First-principles data

1. Rb2SrThSe4 (P2/m): r²SCAN+rVV10 nearest neighbours (Th–Se) 2.89 Å, nearest neighbours (Sr–Se) 3.09 Å, nearest neighbours (Rb–Se) 3.37 Å
2. SrCa12Mg6 (R-3): DFT (r2SCAN) nearest neighbours (Ca–Mg) 3.40 Å, nearest neighbours (Sr–Mg) 3.43 Å
3. AgAu<sub>2</sub>Sn<sub>4</sub> (No. 166): DFT (r2SCAN) nearest neighbours (Au–Sn) 2.77 Å, nearest neighbours (Ag–Au) 2.80 Å, nearest neighbours (Ag–Sn) 2.96 Å
4. Zr2GaSi (Amm2): DFT (r2SCAN) nearest neighbours (Ga–Si) 2.50 Å, nearest neighbours (Zr–Ga) 2.78 Å, nearest neighbours (Zr–Si) 2.78 Å
5. SrNiIrO6 (P312): r²SCAN+U nearest neighbours (Ni–O) 1.87 Å, nearest neighbours (Ir–O) 1.92 Å, nearest neighbours (Sr–O) 2.50 Å
6. Cs4AgAuSb2 (C2/m): r²SCAN+rVV10 nearest neighbours (Au–Sb) 2.66 Å, nearest neighbours (Ag–Sb) 2.68 Å, nearest neighbours (Cs–Au) 3.78 Å
7. InSi<sub>23</sub> (No. 223): DFT (r2SCAN) nearest neighbours (Si–Si) 2.35 Å, nearest neighbours (In–Si) 3.25 Å
8. V<sub>2</sub>WSe<sub>4</sub>S<sub>2</sub> (No. 156): r²SCAN+rVV10 nearest neighbours (W–S) 2.43 Å, nearest neighbours (V–Se) 2.47 Å
9. Na2CrSiO7C (No. 11): r²SCAN+U nearest neighbours (C–O) 1.24 Å, nearest neighbours (Si–O) 1.63 Å, nearest neighbours (Cr–O) 1.84 Å, nearest neighbours (Na–O) 2.23 Å
10. Mg2CuAl (P63/mmc): DFT (r2SCAN) nearest neighbours (Cu–Al) 2.52 Å, nearest neighbours (Mg–Cu) 2.79 Å
11. CaPdGa (No. 57): DFT (r2SCAN) nearest neighbours (Pd–Ga) 2.59 Å, nearest neighbours (Ca–Pd) 2.91 Å
12. CsSrPuCl6 (P-31c): r²SCAN+U nearest neighbours (Pu–Cl) 2.74 Å, nearest neighbours (Sr–Cl) 2.90 Å, nearest neighbours (Cs–Cl) 3.52 Å